Calculated properties

amorphous HfO2 with 6.7 OH per nm², surface Hf atom (bonded to 6 O, and to Cl of the adsorbate; 3.2 Å below the adsorbate-free surface's top heavy atom) beside reacted SiMeCl3 (split into CH3Cl2Si (on O) and Cl (on Hf)), coverage 0.84 per nm² by r2SCAN ΔSCF on r2SCAN+rVV10 geometries (remark: its lab check passed, but had no case like this; one small patch, and a learned potential made the glass; other products may be lower; less sure for a transition metal in a compound) → Hf 4f7/2 BE shift from the substrate signal 0.29 eV, ΔBE_initial(Hf 4f7/2) vs. substrate peak 0.25 eV, core-hole screening contribution to the Hf 4f7/2 BE shift relative to the substrate signal 0.04 eV
B atom occupying an Pd site in amorphous Pd80Si20, mean over sites by RPBE on r2SCAN geometries (remark: not checked against measurements; a learned potential made the glass; only 2 sites gave a value; sites were chosen for an easy hop of the host's atom) → vacancy exchange barrier with a neighboring Pd vacancy 0.88 eV
bare wurtzite ZnO(10-10), reaction SiH(NMe2)3 → SiH(NMe2)2* + NMe2* (dissociative adsorption), 1.34 nm² cell by r2SCAN+rVV10 (remark: this method missed its lab check on barriers; a lower path may exist; crowded by its periodic images; the saddle may be that of another motion) → forward reaction barrier from the adsorbed state 0.35 eV, E_TS − E(separated reactants) -2.11 eV, backward reaction barrier 0.02 eV, max(E_j − E_i) over all states i and later states j of the reaction path 0.35 eV
hexagonal tungsten monocarbide (P-6m2, #187), WC-type structure, in shear on (11-22) along [11-2-3], other stresses relaxed by DFT-r2SCAN → frequency of the softest non-translational phonon mode in a small supercell under 24.5% shear strain (negative values denote imaginary modes) 3.32 THz
amorphous oxide with a metal composition of In:Ga:Zn = 2:1:2, In atom (bonded to 5 O; 3.96 Å from the defect) at an O vacancy (charge 0; the missing O was bonded to 2 In and 2 Ga; nearest metals In at 1.9 Å, Ga at 2.1 Å, Ga at 2.2 Å, In at 2.4 Å and Zn at 2.9 Å) by DFT-r2SCAN (remark: not checked against measurements; a learned potential made the glass; it may ionize in a larger cell; with the core hole its sign may differ) → In 1s binding energy shift without final-state effects, relative to the In average in the defect-free film 0.03 eV, initial-state In 1s core-level binding energy shift relative to the same atom in the defect-free structure 0.00 eV
amorphous oxide with a metal composition of In:Ga:Zn = 1:2:1, O atom (bonded to 3 Ga; 2.89 Å from the defect) at an O vacancy (charge 0; the missing O was bonded to 1 In and 2 Ga; nearest metals Ga at 1.4 Å, Ga at 1.5 Å, In at 3.3 Å, In at 3.4 Å and Ga at 3.5 Å) by DFT-r2SCAN (remark: such values missed their lab check; a learned potential made the glass; includes a lasting rearrangement of the glass) → ¹⁷O quadrupolar coupling constant C_Q 6.38 MHz, quadrupole asymmetry parameter η 0.19
amorphous Al2SiO5 network, reaction Al-O + HCl → Al-Cl + H-O of one molecule with one Al-O bond, at one 1.81 Å bond picked as typical, with the attacked Al bonded to 4 O, and the leaving O to 1 Si and 2 Al at angles of 112° and 122° to the bond by transition-state theory on r2SCAN+rVV10 (remark: not checked against measurements; a learned potential made the glass; other bonds change too; the search is unsure in glasses with a metal; no tunnelling or back reaction) → log10 per-bond rate (s⁻¹, equilibrated with 1 bar of gas, 400 °C) -9.4, log10 per-bond rate (s⁻¹, equilibrated with 1 bar of gas, 900 °C) -3.1
bare NiSi(010), in the setting Pnma, whose b is the shortest axis, Hf atom (bonded to 4 N, and to Si and Ni of the surface) of intact adsorbed Hf(NMe2)4, coverage 0.44 per nm² by RPBE ΔSCF on r2SCAN+rVV10 geometries (remark: its lab check passed, but had no case like this; the thin slab distorts; the surface is metastable, as it has a lower form; partly dissociated, with a bond stretched by over 18%; its calibration, in a metal, may not carry over; less sure for a transition metal in a compound) → BE(Hf 4f7/2) relative to the Fermi edge with single-line experimental calibration 15.74 eV
the reaction (CH3)3CNH2* → (CH3)3CNH* + H* on Al-terminated Al3Ta(110) precovered with 17.2 Al per nm², 1.4 nm² cell by RPBE//rev-vdW-DF2 → E_a from the adsorbed reactant 1.25 eV, reverse reaction barrier with respect to separately adsorbed products 1.32 eV, transition-state energy referenced to the vapor-phase reactant 0.97 eV, difference in gas-referenced transition-state energy between the covered and clean surfaces (covered − clean) 0.11 eV
single titanium adatom on tungsten (110) subjected to 3% in-plane biaxial compression by RPBE (remark: not checked against measurements) → minimum activation energy for surface diffusion by hopping 0.443 eV
one Na adatom on freestanding intact graphene with the in-plane lattice expanded by 2% biaxially by HSE06+rVV10 on r2SCAN+rVV10 geometries (remark: the same calculation in r2SCAN+rVV10 missed its lab check; may not be converged) → binding energy at the most stable site, relative to the free atom (positive = bound) 1.00 eV, penetration transition-state energy vs. free atom 12.66 eV
a-SiO2 with 4.1 surface OH sites per nm², etch step (*O)3Si(OH) + H2O(g) → (*O)2Si(OH)2 + *OH (H2O breaking the Si-O back bond, with a neighbouring group of the surface as the proton's relay), at the Si that starts bonded to O at 1.60, O at 1.63, O at 1.64 and O at 1.64 Å, whose 1.60 Å bond breaks, 1.45 nm² cell by r2SCAN+rVV10 (remark: one patch of a glass that a learned potential made; one site of one small amorphous model; the surface is metastable, as it has a lower form) → calculated pre-reaction bandgap of the thin slab with surface states 6.21 eV
titanium mononitride (Fm-3m, #225), ordered alloy with B substituting for 1 of 8 N atoms, neutral Ti8N7B cell of symmetry Fm-3m, in tension along [100], other stresses relaxed by DFT-r2SCAN → volumetric strain at a tensile strain of 15% 10.0 %, volumetric strain at a tensile strain of 17.5% 11.7 %, volumetric strain at a tensile strain of 20% 13.4 %
Cl_i in a-In-Ga-Zn-O (In:Ga:Zn = 1:4:1), Fermi level at the conduction band minimum, against ½Cl2 by DFT-HSE06 (remark: a learned potential made the glass; not checked against measurements) → root-mean-square deviation of the formation energy from its site average, charge -1 0.55 eV
cubic Sc2O3 (Ia-3), N on O's site next to N on O's site, charge +2, C2 symmetry by PBEsol at r2SCAN's lattice → length of the defect's N-N bond 1.268 Å
cubic cadmium(II) sulfide (F-43m, #216), in tension along [100], other stresses relaxed by DFT-r2SCAN → lateral strain normal to both the tensile axis and [010] at 1% elongation -0.4 %, lateral strain normal to both the tensile axis and [010] at 2.5% elongation -1.1 %, lateral strain normal to both the tensile axis and [010] at 5% elongation -2.1 %, lateral strain normal to both the tensile axis and [010] at 7.5% elongation -3.1 %, lateral strain normal to both the tensile axis and [010] at 10% elongation -4.1 %, lateral strain normal to both the tensile axis and [010] at 12.5% elongation -5.0 %
amorphous oxide with a metal composition of In:Ga:Zn = 2:1:3, O atom (bonded to 2 In, 1 Ga and 1 Zn; 2.77 Å from the defect) at an O vacancy (charge 0; the missing O was bonded to 2 In and 1 Zn; nearest metals Zn at 1.3 Å, In at 2.1 Å, In at 2.2 Å, Ga at 2.9 Å and Ga at 3.0 Å) by LAK on r2SCAN geometries (remark: such values missed their lab check; a learned potential made the glass; the sign means little, as η is near 1) → ¹⁷O quadrupolar coupling constant C_Q 3.20 MHz
cubic copper (Fm-3m, #225), brittle cleavage along a (100) sheet of Ga solutes occupying Cu lattice sites, 3.92 Ga per nm² or 1 per 4 primitive cells of the plane, neutral cell, cut between atomic planes 1.79 Å apart by RPBE on rescaled r2SCAN geometries (remark: the same calculation in r2SCAN missed its lab check) → change in relaxed ideal work of fracture per Ga atom (energy at the new surface minus that in the bulk, negative if embrittling) -0.34 eV, relaxed (W_sep − W_sep,pure)/W_sep,pure -8.1 %
clean Ge(001)-2×1, reaction S (adatom) + Ge (top layer) → S (top layer) + Ge (adatom) (an adatom's exchange into the top layer), 2.56 nm² cell by r2SCAN+rVV10 → zero-point correction to the activation barrier -0.03 eV, difference in zero-point energy between products and reactants (products minus reactants) -0.02 eV
Rh(cyclo[C(CH2)CHCHCHCH])(1,3-C6H8)/Rh(100), chd: 1,3-cyclohexadiene by rev-vdW-DF2 (remark: an adsorbate's ring lies on the surface, and has nearly left its metal; some starts fell apart, so it may be short-lived) → d_min(Rh_ads-Rh_surf) 2.51 Å, d_min(C–Rh), adsorbate C to surface Rh 2.12 Å, max. Rh-C bond length (adsorbate) 2.19 Å, maximum C-C bond length within the adsorbate 1.53 Å
cubic zirconium mononitride (Fm-3m, #225), one Ar atom captured by the N monovacancy, Ar next to 6 Zr and 12 N by DFT-r2SCAN → lowest of the three local vibrational mode energies of Ar (host atoms fixed) 29 meV, intermediate ħω of the three localized Ar modes in a rigid host lattice 29 meV, vibrational quantum hν of Ar in a rigid host (stiffest of three modes) 29 meV
amorphous In-Ga-O with In:Ga = 2:1, In atom (bonded to 5 O; 2.74 Å from the defect) at interstitial H (charge -1; as a hydroxyl; nearest metals In at 2.1 Å, In at 2.4 Å, In at 2.4 Å, In at 2.7 Å and In at 2.8 Å) by DFT-r2SCAN (remark: such values missed their lab check, which had only other elements; a learned potential made the glass; the structure isn't a minimum in HSE06; it may ionize in a larger cell; metals trap two of the electrons, and in HSE06 such forms are almost never as stable as charge +1) → ¹¹⁵In quadrupolar coupling constant C_Q 88 MHz, quadrupole asymmetry parameter η 0.66
4H-SiC(0001), with one OH on each top Si atom, gain peak (mostly the O-H stretch of weakly hydrogen-bonded OH bonded to Si) in the infrared difference spectrum (after less before, reacting groups only, field normal to the surface, 20 cm-1 line width) of the step O-H* + Hf(NMe2)4 → O-Hf(NMe2)3* + HNMe2, 1.0 nm² cell by r2SCAN+rVV10 (remark: an idealized termination; the product may have lower forms) → harmonic vibrational frequency 3702 1/cm
bare Si(100) in the p(2×2) buckled-dimer reconstruction, C atom (bonded to 2 H, N and C) of intact adsorbed EtNH2, coverage 0.85 per nm² by PBEsol ΔSCF on r2SCAN+rVV10 geometries (remark: not checked against measurements) → core-level C 1s binding-energy shift (relative to C bonded to 2 H, N and C in gaseous EtNH2) 0.02 eV
GaSe monolayer on a polar single-layer CuBiP2Se6 substrate, √3×√3 on 1×1 cells, rotated by 30°, the polar layer strained to fit, the polar layer's dipole towards GaSe, which lies on its side with the Cu by r2SCAN+rVV10 (remark: not checked against measurements) → valence band maximum relative to the vacuum above (at 0.50 of the way from Γ to M in the supercell's folded zone) -5.670 eV, layer-projected weight of the valence band maximum (VBM) on layer 1 from the bottom 92 %, layer-projected weight of the valence band maximum (VBM) on layer 2 from the bottom 8 %, CBM at Γ of the folded supercell Brillouin zone, referenced to the top vacuum level -3.980 eV, layer 1 contribution to the CBM (layers counted from the bottom) 86 %, layer 2 contribution to the CBM (layers counted from the bottom) 14 %
hexagonal titanium diboride (P6/mmm, #191), vacancy-mediated migration of osmium, on Ti's site, paired with a vacancy of Ti by DFT-r2SCAN (remark: not checked against measurements; activation energies built on it missed their lab check) → migration barrier within the (001) plane 5.88 eV, upper bound on the 3D migration barrier 9.07 eV, E_saddle,max (solute hops) − E_min (solute–vacancy pair) 5.88 eV
thermal ALD of WSi2 on Si-terminated tetragonal WSi2(112) from WOCl4, then SiH3N(CH3)2, doses: 10 Pa for 2 s then 100 Pa for 10 s, with 5 s purges by a mean-field microkinetic model on RPBE//rev-vdW-DF2 (worse than guessing on published processes) (remark: this model missed its lab check; some by-products' volatility is assumed; saturation is unsure, as dense layers rebuild the surface; no growth of WSi2, with solid SiO2 favoured; that may be false, as this functional puts deposition too far uphill) → net Si loading per cycle at T = 200 °C 0.0069 atoms/nm², net W loading per cycle at T = 200 °C 0.00 atoms/nm², net Si loading per cycle at T = 300 °C 0.073 atoms/nm², net W loading per cycle at T = 300 °C 0.027 atoms/nm²
2H-WSe2 (P63/mmc) with Os on 4.17% of the W sites (6.7×10²⁰ cm⁻³), bulk layered crystal, periodic array of neutral dopants, at the undoped r2SCAN+rVV10 lattice, site symmetry mm2, no spin-orbit coupling by LAK on r2SCAN+rVV10 geometries (remark: not checked against measurements) → calculated mean in-gap impurity-band position ⟨E_IB⟩ − E_VBM 0.52 eV, calculated energy of the in-gap impurity band bottom with respect to the valence band edge 0.39 eV, calculated maximum energy of the in-gap impurity band (IB), referenced to E_v 0.59 eV, in-gap impurity band (IB) occupancy 100 %, projection of the in-gap impurity band onto the Os atom 22 %, percentage of the dopant-induced band in the gap residing on the atoms next to osmium 11 %
2H-aluminium nitride, hafnium–vacancy complex (Hf_{Al}–V_{Al}), charge -1, spin 1/2, about C1 symmetry, nucleus: N with 4 Al at 1.89 to 1.90 Å, 2.89 Å from the atom with the most spin by DFT-HSE06 → ¹⁴N principal hyperfine coupling constant (smallest in magnitude) 2.33 MHz, ¹⁴N principal hyperfine coupling constant (middle by magnitude) 2.33 MHz, principal ¹⁴N hyperfine coupling constant of largest magnitude 8.44 MHz, core-polarization correction to the ¹⁴N Fermi-contact hyperfine coupling -1.84 MHz
Ag interstitial in a-Si4O5N2, charge +1, Fermi level at mid-gap, mean over cells' lowest sites by r2SCAN+rVV10 on r2SCAN geometries (remark: not checked against measurements; a learned potential made the glass) → insertion energy relative to bulk Ag 1.67 eV, formation energy with μ_Ag set to the energy of an isolated Ag atom -1.50 eV
Ge (Fd-3m), Au on Ge's site at the Lomer edge dislocation, Burgers vector 1/2⟨110⟩, line along ⟨110⟩, glide plane (001), core structure: 5/7 ring, one defect per 16.1 Å of line by DFT-r2SCAN (remark: this method missed its lab check in Si; may be much too strong, as the cell's other dislocations add to the shear; the clean dislocation would itself be charged; the crystal between the cell's cores is strongly sheared) → binding energy to the dislocation, positive if they attract, Fermi level 12% of the way up the gap, charge -1 at the core and +1 in the bulk 0.91 eV
the reactant complex of the gas-phase protolysis Si(CH3)3(N(CH3)2) + CH3C(O)OH → Si(CH3)2(N(CH3)2)(OC(CH3)(O)) + CH4, singlet by PW6B95-D3(BJ)//ωB97X-D3(BJ) (remark: not checked against measurements) → enthalpy minus the summed enthalpies of the isolated reactants, all at 298 K -40.4 kJ mol⁻¹